Computed values

homogeneous gas reaction BCl₃ + SiCl₂ → BCl₂SiCl₃ (bond insertion) / transition-state theory with Eckart tunneling on CCSD(T)//ωB97X-D3(BJ) (remark: the same calculation in ωB97M-V missed its lab check on rates; may be far slower at low pressure) / log10 of the rate constant in cm³ molecule⁻¹ s⁻¹ (100 °C, high-pressure limit): -15.8 / log10 of the rate constant in cm³ molecule⁻¹ s⁻¹ (200 °C, high-pressure limit): -15.5 / log10 of the rate constant in cm³ molecule⁻¹ s⁻¹ (300 °C, high-pressure limit): -15.2 / log10 of the rate constant in cm³ molecule⁻¹ s⁻¹ (400 °C, high-pressure limit): -15.0
the gas-phase protolysis SiH3N(CH3)2 + HCl → SiH2ClN(CH3)2 + H2 / transition-state theory with Eckart tunneling on ωB97M-V//ωB97X-D3(BJ) (remark: this method missed its lab check on rates) / log10 of the rate constant in cm³ molecule⁻¹ s⁻¹ (100 °C, high-pressure limit): -29.6 / log10 of the rate constant in cm³ molecule⁻¹ s⁻¹ (200 °C, high-pressure limit): -26.2 / log10 of the rate constant in cm³ molecule⁻¹ s⁻¹ (300 °C, high-pressure limit): -23.9 / log10 of the rate constant in cm³ molecule⁻¹ s⁻¹ (400 °C, high-pressure limit): -22.3
abstraction reaction AlF₃ + SiH₃ → AlF₂ + SiH₃F in the gas phase / transition-state theory with Eckart tunneling on PBE0-D3(BJ)//ωB97X-D3(BJ) / log10 of the rate constant in cm³ molecule⁻¹ s⁻¹ (100 °C, high-pressure limit): -13.0 / log10 of the rate constant in cm³ molecule⁻¹ s⁻¹ (200 °C, high-pressure limit): -13.0 / log10 of the rate constant in cm³ molecule⁻¹ s⁻¹ (300 °C, high-pressure limit): -12.9 / log10 of the rate constant in cm³ molecule⁻¹ s⁻¹ (400 °C, high-pressure limit): -12.8
the gas-phase ligand exchange TaCl5 + SiH2I2 → TaCl4I + SiH2ClI / transition-state theory with Eckart tunneling on PW6B95-D3(BJ)//ωB97X-D3(BJ) (remark: not checked against measurements) / log10 of the rate constant in cm³ molecule⁻¹ s⁻¹ (100 °C, high-pressure limit): -23.4 / log10 of the rate constant in cm³ molecule⁻¹ s⁻¹ (200 °C, high-pressure limit): -21.7 / log10 of the rate constant in cm³ molecule⁻¹ s⁻¹ (300 °C, high-pressure limit): -20.6 / log10 of the rate constant in cm³ molecule⁻¹ s⁻¹ (400 °C, high-pressure limit): -19.7
protonolysis reaction SiH₂I₂(g) + CH₃OH(g) → SiHI₂OCH₃(g) + H₂(g) / transition-state theory with Eckart tunneling on ωB97M-V//ωB97X-D3(BJ) (remark: this method missed its lab check on rates) / log10 of the rate constant in cm³ molecule⁻¹ s⁻¹ (100 °C, high-pressure limit): -29.9 / log10 of the rate constant in cm³ molecule⁻¹ s⁻¹ (200 °C, high-pressure limit): -26.7 / log10 of the rate constant in cm³ molecule⁻¹ s⁻¹ (300 °C, high-pressure limit): -24.6 / log10 of the rate constant in cm³ molecule⁻¹ s⁻¹ (400 °C, high-pressure limit): -23.0
gas-phase ligand exchange Ir(EtCp)(chd) + Al(CH3)3 → Ir(CH3)(chd) + Al(EtCp)(CH3)2, chd: 1,3-cyclohexadiene / transition-state theory with Eckart tunneling on PBE0-D3(BJ)//ωB97X-D3(BJ) (remark: not checked against measurements; in ωB97M-V at 300 °C it's limited by the products' separation, so only an upper bound) / log10 of the rate constant in cm³ molecule⁻¹ s⁻¹ (100 °C, high-pressure limit): -33.2 / log10 of the rate constant in cm³ molecule⁻¹ s⁻¹ (200 °C, high-pressure limit): -27.9 / log10 of the rate constant in cm³ molecule⁻¹ s⁻¹ (300 °C, high-pressure limit): -24.8 / log10 of the rate constant in cm³ molecule⁻¹ s⁻¹ (400 °C, high-pressure limit): -23.3
gas-phase ligand-exchange reaction TiF₄ + Zn(C₂H₅)₂ → Ti(C₂H₅)F₃ + Zn(C₂H₅)F / transition-state theory with Eckart tunneling on r²SCAN-D4//ωB97X-D3(BJ) (remark: not checked against measurements) / log10 of the rate constant in cm³ molecule⁻¹ s⁻¹ (100 °C, high-pressure limit): -18.1 / log10 of the rate constant in cm³ molecule⁻¹ s⁻¹ (200 °C, high-pressure limit): -16.5 / log10 of the rate constant in cm³ molecule⁻¹ s⁻¹ (300 °C, high-pressure limit): -16.1 / log10 of the rate constant in cm³ molecule⁻¹ s⁻¹ (400 °C, high-pressure limit): -15.9
the gas-phase protolysis WCl5 + HI → WCl4I + HCl / transition-state theory with Eckart tunneling on CCSD(T)//ωB97X-D3(BJ) (remark: the same calculation in ωB97M-V missed its lab check on rates; strong spin-orbit coupling is left out; its basis overbinds saddles with such heavy atoms, so the barrier is probably too low) / log10 of the rate constant in cm³ molecule⁻¹ s⁻¹ (100 °C, high-pressure limit): -15.3 / log10 of the rate constant in cm³ molecule⁻¹ s⁻¹ (200 °C, high-pressure limit): -14.9 / log10 of the rate constant in cm³ molecule⁻¹ s⁻¹ (300 °C, high-pressure limit): -14.5 / log10 of the rate constant in cm³ molecule⁻¹ s⁻¹ (400 °C, high-pressure limit): -14.2
gas-phase silylation TiCpCl3 + SiH4 → Ti(SiH3)CpCl2 + HCl / transition-state theory with Eckart tunneling on PW6B95-D3(BJ)//ωB97X-D3(BJ) (remark: not checked against measurements) / log10 of the rate constant in cm³ molecule⁻¹ s⁻¹ (100 °C, high-pressure limit): -39.4 / log10 of the rate constant in cm³ molecule⁻¹ s⁻¹ (200 °C, high-pressure limit): -34.0 / log10 of the rate constant in cm³ molecule⁻¹ s⁻¹ (300 °C, high-pressure limit): -30.4 / log10 of the rate constant in cm³ molecule⁻¹ s⁻¹ (400 °C, high-pressure limit): -27.9
formation of Ru(N(CH₃)₂)Cl₃ and SiH₃Cl from RuCl₄ and SiH₃N(CH₃)₂ by gas-phase ligand exchange / transition-state theory with Eckart tunneling on PW6B95-D3(BJ)//ωB97X-D3(BJ) (ωB97X-V for some structures) (remark: not checked against measurements; a ground state's spin is unsure; overstated, as the saddle lies below the reactants) / log10 of the rate constant in cm³ molecule⁻¹ s⁻¹ (100 °C, high-pressure limit): -12.0 / log10 of the rate constant in cm³ molecule⁻¹ s⁻¹ (200 °C, high-pressure limit): -12.8 / log10 of the rate constant in cm³ molecule⁻¹ s⁻¹ (300 °C, high-pressure limit): -13.3 / log10 of the rate constant in cm³ molecule⁻¹ s⁻¹ (400 °C, high-pressure limit): -13.6
gas-phase reaction RuO4 + SiH3OH → RuO3(OSiH3)(OH), second reactant: a molecular model of a lone silanol, in its smallest model; surface modeled: silica / transition-state theory with Eckart tunneling on PBE0-D3(BJ)//ωB97X-D3(BJ) (remark: not checked against measurements) / log10 of the rate constant in cm³ molecule⁻¹ s⁻¹ (100 °C, high-pressure limit): -29.5 / log10 of the rate constant in cm³ molecule⁻¹ s⁻¹ (200 °C, high-pressure limit): -26.2 / log10 of the rate constant in cm³ molecule⁻¹ s⁻¹ (300 °C, high-pressure limit): -24.1 / log10 of the rate constant in cm³ molecule⁻¹ s⁻¹ (400 °C, high-pressure limit): -22.5
the gas-phase addition MoO2I2 + SiH4 → Mo(SiH3O)(OH)I2 / transition-state theory with Eckart tunneling on CCSD(T)//ωB97X-D3(BJ) (remark: not checked against measurements; needs a change of spin, so may be far slower; may be far slower at low pressure; a path in another spin may be far faster; its basis overbinds saddles with such heavy atoms, so the barrier is probably too low) / log10 of the rate constant in cm³ molecule⁻¹ s⁻¹ (100 °C, singlet path, high-pressure limit): -36.8 / log10 of the rate constant in cm³ molecule⁻¹ s⁻¹ (200 °C, singlet path, high-pressure limit): -32.1 / log10 of the rate constant in cm³ molecule⁻¹ s⁻¹ (300 °C, singlet path, high-pressure limit): -28.9 / log10 of the rate constant in cm³ molecule⁻¹ s⁻¹ (400 °C, singlet path, high-pressure limit): -26.6
gas-phase abstraction Ru(cymene)(tmm) + OH → Ru(cyclo[C(C(CH3)2)CHCHC(CH3)CHCH])(tmm) + H2O, cymene: p-cymene, tmm: trimethylenemethane / transition-state theory with Eckart tunneling on r²SCAN-D4//ωB97X-D3(BJ) (remark: not checked against measurements; overstated, as the saddle lies below the reactants) / log10 of the rate constant in cm³ molecule⁻¹ s⁻¹ (100 °C, high-pressure limit): -9.3 / log10 of the rate constant in cm³ molecule⁻¹ s⁻¹ (200 °C, high-pressure limit): -9.2 / log10 of the rate constant in cm³ molecule⁻¹ s⁻¹ (300 °C, high-pressure limit): -9.2 / log10 of the rate constant in cm³ molecule⁻¹ s⁻¹ (400 °C, high-pressure limit): -9.2
gas-phase reaction Mo(N(CH3)2)4 + cyclo[CH2SiH2CH2SiH2] → Mo(CH2SiH2CH2SiH2N(CH3)2)(N(CH3)2)3, second reactant: a molecular model of a carbosilane ring of two Si; surface modeled: a low-k organosilicate / transition-state theory with Eckart tunneling on r²SCAN-D4//ωB97X-D3(BJ) (remark: not checked against measurements; another of the model's groups binds in the highest saddle, which may lie too low) / log10 of the rate constant in cm³ molecule⁻¹ s⁻¹ (100 °C, high-pressure limit): -25.0 / log10 of the rate constant in cm³ molecule⁻¹ s⁻¹ (200 °C, high-pressure limit): -23.1 / log10 of the rate constant in cm³ molecule⁻¹ s⁻¹ (300 °C, high-pressure limit): -21.9 / log10 of the rate constant in cm³ molecule⁻¹ s⁻¹ (400 °C, high-pressure limit): -21.0
protonolysis reaction MoO₂Cl₂(g) + HCOOH(g) → MoO₂(HCOO)Cl(g) + HCl(g) / transition-state theory with Eckart tunneling on PW6B95-D3(BJ)//ωB97X-D3(BJ) (remark: the same calculation in ωB97M-V missed its lab check on rates) / log10 of the rate constant in cm³ molecule⁻¹ s⁻¹ (100 °C, high-pressure limit): -19.3 / log10 of the rate constant in cm³ molecule⁻¹ s⁻¹ (200 °C, high-pressure limit): -18.3 / log10 of the rate constant in cm³ molecule⁻¹ s⁻¹ (300 °C, high-pressure limit): -17.6 / log10 of the rate constant in cm³ molecule⁻¹ s⁻¹ (400 °C, high-pressure limit): -17.1
homogeneous gas-phase silylation step Al(CH₃)₃ + Si₂H₆ → Al(SiH₃)(CH₃)₂ + SiH₃CH₃ / transition-state theory with Eckart tunneling on ωB97M-V//ωB97X-D3(BJ) (remark: not checked against measurements) / log10 of the rate constant in cm³ molecule⁻¹ s⁻¹ (100 °C, high-pressure limit): -33.7 / log10 of the rate constant in cm³ molecule⁻¹ s⁻¹ (200 °C, high-pressure limit): -29.7 / log10 of the rate constant in cm³ molecule⁻¹ s⁻¹ (300 °C, high-pressure limit): -27.1 / log10 of the rate constant in cm³ molecule⁻¹ s⁻¹ (400 °C, high-pressure limit): -25.2
addition reaction MoO₂Cl₂ + BCl₃ → MoO(BCl₂O)Cl₃ in the gas phase / transition-state theory with Eckart tunneling on ωB97M-V//ωB97X-D3(BJ) (remark: not checked against measurements; part of the path wasn't followed, so the barrier may be higher; may be far slower at low pressure) / log10 of the rate constant in cm³ molecule⁻¹ s⁻¹ (100 °C, high-pressure limit): -16.9 / log10 of the rate constant in cm³ molecule⁻¹ s⁻¹ (200 °C, high-pressure limit): -16.6 / log10 of the rate constant in cm³ molecule⁻¹ s⁻¹ (300 °C, high-pressure limit): -16.3 / log10 of the rate constant in cm³ molecule⁻¹ s⁻¹ (400 °C, high-pressure limit): -16.1
the gas-phase insertion PtCl2(CO)2 + SiF2 → Pt(SiClF2)Cl(CO)2 / transition-state theory with Eckart tunneling on CCSD(T)//ωB97X-D3(BJ) (remark: the same calculation in ωB97M-V missed its lab check on rates; a lower saddle may exist; overstated, as the saddle lies below the reactants; may be far slower at low pressure; its basis overbinds saddles with such heavy atoms, so the barrier is probably too low) / log10 of the rate constant in cm³ molecule⁻¹ s⁻¹ (100 °C, high-pressure limit): -14.2 / log10 of the rate constant in cm³ molecule⁻¹ s⁻¹ (200 °C, high-pressure limit): -14.2 / log10 of the rate constant in cm³ molecule⁻¹ s⁻¹ (300 °C, high-pressure limit): -14.2 / log10 of the rate constant in cm³ molecule⁻¹ s⁻¹ (400 °C, high-pressure limit): -14.2
the gas-phase reaction HCl + cyclo[CH2SiH2CH2SiH2] → CH3SiH2CH2SiH2Cl, second reactant: a molecular model of a carbosilane ring of two Si; surface modeled: a low-k organosilicate / transition-state theory with Eckart tunneling on PBE0-D3(BJ)//ωB97X-D3(BJ) (remark: not checked against measurements) / log10 of the rate constant in cm³ molecule⁻¹ s⁻¹ (100 °C, high-pressure limit): -26.7 / log10 of the rate constant in cm³ molecule⁻¹ s⁻¹ (200 °C, high-pressure limit): -23.7 / log10 of the rate constant in cm³ molecule⁻¹ s⁻¹ (300 °C, high-pressure limit): -21.7 / log10 of the rate constant in cm³ molecule⁻¹ s⁻¹ (400 °C, high-pressure limit): -20.3
protonolysis reaction TiBr₄(g) + H₂O₂(g) → Ti(OOH)Br₃(g) + HBr(g) / transition-state theory with Eckart tunneling on ωB97M-V//ωB97X-D3(BJ) (remark: this method missed its lab check on rates) / log10 of the rate constant in cm³ molecule⁻¹ s⁻¹ (100 °C, high-pressure limit): -17.4 / log10 of the rate constant in cm³ molecule⁻¹ s⁻¹ (200 °C, high-pressure limit): -16.8 / log10 of the rate constant in cm³ molecule⁻¹ s⁻¹ (300 °C, high-pressure limit): -16.3 / log10 of the rate constant in cm³ molecule⁻¹ s⁻¹ (400 °C, high-pressure limit): -15.9
gas-phase reaction NH3 + SiCl(OSiH3)3 → HCl + Si(NH2)(OSiH3)3, second reactant: a molecular model of a chloride; surface modeled: silica / transition-state theory with Eckart tunneling on CCSD(T)//ωB97X-D3(BJ) (remark: not checked against measurements) / log10 of the rate constant in cm³ molecule⁻¹ s⁻¹ (100 °C, high-pressure limit): -21.9 / log10 of the rate constant in cm³ molecule⁻¹ s⁻¹ (200 °C, high-pressure limit): -20.4 / log10 of the rate constant in cm³ molecule⁻¹ s⁻¹ (300 °C, high-pressure limit): -19.3 / log10 of the rate constant in cm³ molecule⁻¹ s⁻¹ (400 °C, high-pressure limit): -18.6
gas-phase reaction Si(CH3)3(NHSi(CH3)3) + Si(OH)(OSiH3)3 → Si(OH)(CH3)3 + Si(CH3)3(NHSi(OSiH3)3), second reactant: a molecular model of a lone silanol; surface modeled: silica / transition-state theory with Eckart tunneling on r²SCAN-D4//ωB97X-D3(BJ) (remark: not checked against measurements) / log10 of the rate constant in cm³ molecule⁻¹ s⁻¹ (100 °C, high-pressure limit): -33.6 / log10 of the rate constant in cm³ molecule⁻¹ s⁻¹ (200 °C, high-pressure limit): -30.6 / log10 of the rate constant in cm³ molecule⁻¹ s⁻¹ (300 °C, high-pressure limit): -28.6 / log10 of the rate constant in cm³ molecule⁻¹ s⁻¹ (400 °C, high-pressure limit): -27.2
gas-phase reaction Ru(chd)(CO)2 + Si(CH3)(OSiH3)3 → Ru(Si(OSiH3)3)(CH3)(chd)(CO)2, second reactant: a molecular model of a methyl; surface modeled: a low-k organosilicate; chd: 1,3-cyclohexadiene / transition-state theory with Eckart tunneling on ωB97M-V//ωB97X-D3(BJ) (remark: not checked against measurements) / log10 of the rate constant in cm³ molecule⁻¹ s⁻¹ (100 °C, high-pressure limit): -22.0 / log10 of the rate constant in cm³ molecule⁻¹ s⁻¹ (200 °C, high-pressure limit): -21.0 / log10 of the rate constant in cm³ molecule⁻¹ s⁻¹ (300 °C, high-pressure limit): -20.3 / log10 of the rate constant in cm³ molecule⁻¹ s⁻¹ (400 °C, high-pressure limit): -19.8
the gas-phase reaction Si(OCH3)3(CH2CH2CH3) + cyclo[OSiH2OSiH2OSiH2] → Si(OCH3)2(CH2CH2CH3)(OSiH2OSiH2OSiH2OCH3), second reactant: a molecular model of a siloxane ring of three Si; surface modeled: silica / transition-state theory with Eckart tunneling on r²SCAN-D4//ωB97X-D3(BJ) (remark: not checked against measurements; a lower saddle may exist) / log10 of the rate constant in cm³ molecule⁻¹ s⁻¹ (100 °C, high-pressure limit): -23.4 / log10 of the rate constant in cm³ molecule⁻¹ s⁻¹ (200 °C, high-pressure limit): -22.0 / log10 of the rate constant in cm³ molecule⁻¹ s⁻¹ (300 °C, high-pressure limit): -21.1 / log10 of the rate constant in cm³ molecule⁻¹ s⁻¹ (400 °C, high-pressure limit): -20.4